Computed values

MgNiRh4Al2 (P4/mmm) | DFT-r2SCAN | resistivity times mean free path along worst axis: 22.6 ×10⁻¹⁶ Ω m² | spin polarisation of current: 46 %
TiFe₄Si₃ (P4/mmm) | DFT-r2SCAN | calculated least direct gap: 0.19 eV
ThRhGa (P-62m) | DFT-r2SCAN | field gradient Vzz (Th): 26.6 ×10²¹ V/m² | field gradient's asymmetry (Th): 0.56 | quadrupole coupling size (Th): 2002 MHz | highest NQR line (Th): 570 MHz | field gradient Vzz (Ga): -5.66 ×10²¹ V/m² | field gradient's asymmetry (Ga): 0.23
PdSiSe3 (C2/m) | r2SCAN+rVV10 | field gradient Vzz (Si): -1.33 ×10²¹ V/m² | field gradient's asymmetry (Si): 0.09
Sc₄NiIr₂Zn (R-3m) | DFT-r2SCAN | electrons per atom (filled shells, Sc 3d): 1.9 | band centre from the Fermi level (filled shells, Sc 3d): -2.52 eV | electrons per atom (filled shells, Ni 3d): 8.9 | band centre from the Fermi level (filled shells, Ni 3d): -2.01 eV | electrons per atom (filled shells, Ir 5d): 8.1 | band centre from the Fermi level (filled shells, Ir 5d): -3.07 eV
Sb₃NS₃ (P6₃/m) | r2SCAN+rVV10 | electron effective mass: 0.15 m_e
RuRhSi2 (Cm) | DFT-r2SCAN | interband ε2 (3 eV): 18 | interband ε2 (5 eV): 9.9
Ru₂WGa (Fm-3m) | DFT-r2SCAN | electrons per atom (filled shells, Ru 4d): 7.4 | band centre from the Fermi level (filled shells, Ru 4d): -3.70 eV | electrons per atom (filled shells, W 5d): 4.7 | band centre from the Fermi level (filled shells, W 5d): -4.28 eV | electrons per atom (filled shells, Ga 4s): 1.1 | band centre from the Fermi level (filled shells, Ga 4s): -8.50 eV
Y₃Ru₃Ge₂Si (P-62m) | DFT-r2SCAN | colour CIELAB (L*): 75 | colour CIELAB (a*): 3 | colour CIELAB (b*): 7 | colour CIELAB (C*): 7
Ca₃NiSn₃ (C2/m) | DFT-r2SCAN | field gradient Vzz (Ni): 2.24 ×10²¹ V/m² | field gradient's asymmetry (Ni): 0.01 | quadrupole coupling size (Ni): 8.78 MHz | highest NQR line (Ni): 4.39 MHz
C₁₂H₃₂N₂O₉ (C2) | r2SCAN+rVV10 shifted to the HSE06 gap | refractive index at 589 nm (along c): 1.54 | refractive index at 589 nm (along a): 1.55 | refractive index at 589 nm (along b): 1.58
Na₂PdAuIn₄ (Amm2) | DFT-r2SCAN | mean Bader basin volume (Na): 9.4 Å³ | mean Bader basin volume (Pd): 25.6 Å³ | mean Bader basin volume (Au): 29.4 Å³ | mean Bader basin volume (In): 26.7 Å³
Ba₂MgIn₂ (C2/m) | DFT-r2SCAN | mean Bader basin volume (Ba): 33.7 Å³ | mean Bader basin volume (Mg): 14.3 Å³ | mean Bader basin volume (In): 50.6 Å³
Hf₆TiIn (P4/mmm) | DFT-r2SCAN | electrons per atom (filled shells, In 5p): 2.6 | band centre from the Fermi level (filled shells, In 5p): -2.61 eV
C₆H₄N₂O (P2₁/c) | r2SCAN + SOC | r2SCAN gap with the coupling: 2.64 eV
C₆H₅N₅ (P-1) | r2SCAN+rVV10 shifted to the HSE06 gap | refractive index at 589 nm (at 59° from b): 1.51 | refractive index at 589 nm (at 34° from b): 1.92 | refractive index at 589 nm (at 26° from c): 2.04
Au4GeP10 (R3m) | DFT-r2SCAN | absorption of a small sphere in water (400 to 700 nm): 7.2 μm²/μm³ | absorption of a small sphere in water (700 to 1350 nm): 2.7 μm²/μm³
Ba2CuZn3 (Fmmm) | DFT-r2SCAN | plasma frequency: 4.13 eV | rms Fermi velocity: 5.60 ×10⁵ m/s | resistivity times mean free path: 17.7 ×10⁻¹⁶ Ω m² | lowest plasma frequency: 3.80 eV | highest plasma frequency: 4.36 eV | resistivity times mean free path along best axis: 17.0 ×10⁻¹⁶ Ω m²
CaB₅O₇F₃ (Cmc2₁) | r2SCAN shifted to the HSE06 gap | onset of direct absorption at 1 per μm: 9.54 eV | calculated onset above band gap: 0.76 eV | onset of direct absorption at 10 per μm: 9.74 eV | direct absorption at 589 nm: 0.00 per μm | efficiency of an ideal solar cell 0.5 μm thick by direct absorption: 0.0 %
Ca₂TaPt₄Ge₃ (P-4m2) | DFT-r2SCAN | unscreened plasma energy of free electrons: 2.54 eV | least unscreened plasma energy over polarisations: 2.31 eV | lowest plasmon: 15.39 eV | sunlight absorbed by an opaque piece: 50 % | daylight through a 10 nm film: 27 % | width of hyperbolic range: 0.00 eV
RhPd₇Pt₄ (P-3m1) | DFT-r2SCAN | sizes of spin moments (with spin-orbit coupling, Rh): 1.11 μB | sizes of spin moments (with spin-orbit coupling, Pt): 0.18 μB | net spin moment (with spin-orbit coupling): 3.73 μB per formula unit
Y2CuO4 (I4/mmm) | DFT-r2SCAN | shear modulus: 68.9 GPa | Young's modulus: 181 GPa | Poisson ratio: 0.31 | density: 5.90 g/cm³ | hydrostatic bulk modulus: 157 GPa | universal anisotropy index: 2.8
HfNi₂Zn (Fm-3m) | DFT-r2SCAN | bulk modulus: 170 GPa
HfGeTe3 (Pnma) | r2SCAN+rVV10 | calculated band gap: 0.29 eV